Calculated properties

At the DFT-HSE06 level, ZrWMo2Si8 [No. 123] shows a compression modulus of 200 GPa.
At the PET-OMAD-S (machine-learned potential) level, TaNbPt3 [No. 63] shows a compression modulus of 223 GPa.
At the DFT-HSE06 level, CaPtAgGe2 [No. 119] shows a compression modulus of 93 GPa.
At the MACE-MPA-0 (machine-learned potential) level, Ag2InGaTeSe3 [No. 1] shows a compression modulus of 41 GPa.
At the DFT-PBEsol level, Sr2PdO4 [No. 65] shows a compression modulus of 95 GPa.
At the PET-OMAD-S (machine-learned potential) level, YRh2Sn [No. 139] shows a compression modulus of 147 GPa.
At the PET-OMat-S (machine-learned potential) level, BeHg3TeS3 [No. 160] shows a compression modulus of 43 GPa.
According to PET-OMAD-S (machine-learned potential), In3AlGa2P6 [C2/m] has a compression modulus of 84 GPa.